Simulation summary

Crystal, Space group, Functional, Calculated band gap [eV]
Sr2Zn7Al, P-4m2, LDA, 0.0